N12 predicts that In4N3P (space group Cm) has a volume of 17.5 Å³/atom.

OFR2 predicts that vanadium manganese selenide (VMn3Se6) (space group R-3) (+1.6% biaxial strain in the (0001) plane) has a net moment of 1.40 μB/atom.

HSE06+D3 predicts that COTe (space group R3m) (+2% uniaxial strain along [11-20], other dimensions held) has a mean distance to the nearest neighbour of 1.413 Å, a shortest distance from C to its first shell of neighbours of 1.156 Å and a longest distance from C to its first shell of neighbours of 1.156 Å.

r2SCAN+D3(BJ) gives NbMo2Se4Te2 (space group P-6m2) (+1.6% uniaxial strain along [11-20]) (remark: doubtful) a lattice constant c of 20.89 Å.

MGGAC predicts that A15 Mo3Al (space group Pm-3n) (+1.5% biaxial strain in the (111) plane) (remark: doubtful: the average over energy may be far from the value at the Fermi level itself, and can even change the other way) has a density of states within about 0.2 eV of the Fermi level of 0.470 states/eV per atom.

OFR2 gives AlYCu2 (space group Fm-3m) (on the lattice of AlYAg2) a density of states within about 0.2 eV of the Fermi level of 0.447 states/eV per atom and a mean Fermi velocity of 6.090 10⁵ m/s.

r2SCAN+rVV10 predicts that tin rhenium sulfide (SnReS4) (space group C2/m) has a lattice constant a of 12.94 Å, a lattice constant b of 3.577 Å, a lattice constant c of 6.328 Å, a density of 5.616 g/cm³, a mean distance to the nearest neighbour of 2.446 Å and a β of the conventional cell of 119.0 °.

CHGNet 0.3.0 (machine-learned potential) gives MnP-type molybdenum monoarsenide (-2% biaxial strain in the (001) plane) an energy relative to the unstrained cell of 4.373 meV/atom and a mean in-plane stress, positive in tension of -2.310 GPa.

r²SCAN gives the Ca-Pt-Hg compound Ca2Pt2Hg (space group Immm) (on the lattice of Ca2Pt2Zn) a density of states within about 0.2 eV of the Fermi level of 0.402 states/eV per atom, a shear modulus (Hill average) of 31.39 GPa, a Young's modulus (Hill average) of 86.49 GPa, a Poisson's ratio (Hill average) of 0.378, a longitudinal speed of sound in a polycrystal of 3.867 km/s and a transverse speed of sound in a polycrystal of 1.714 km/s.

r²SCAN gives ordered AgGaS0.5Se1.5 (space group P1) (P1 order with 67% unlike pairs) a volume of 23.8 Å³/atom.

r²SCAN predicts that Nb4W3Mo2 (space group P-3m1) has a volume of 16.7 Å³/atom.

r²SCAN gives lead tin magnesium telluride (PbSn2Mg2Te5) (space group I4mm) (+3% uniaxial strain along [110], other dimensions held) a calculated band gap of 0.64 eV.

PBEsol+DMFT predicts that L10 CoPt (space group P4/mmm) has a largest lasting moment of a d shell in the paramagnet of 1.226 μB, a largest instantaneous moment of a d shell of 1.781 μB and a mass enhancement of the quasiparticles of 2.750.

GGA-PBEsol predicts that In4NSb3 (space group I222) has a density of 7.400 g/cm³, a mean distance to the nearest neighbour of 2.526 Å, a lattice constant a of 3.264 Å, a lattice constant b of 7.755 Å, a lattice constant c of 14.87 Å and a mean distance from the N site to its 6 nearest neighbours of 2.601 Å.

SevenNet-l3i5 (machine-learned potential) predicts that lutetium rhenium carbide (Lu2Re2C3) (space group C2/m) has a volume of 13.5 Å³/atom.

MACE-MPA-0 (machine-learned potential) gives zinc indium oxide (Zn6InO8) (space group Fm-3m) a lowest optical phonon at the zone centre (negative if imaginary) of 30.91 cm⁻¹.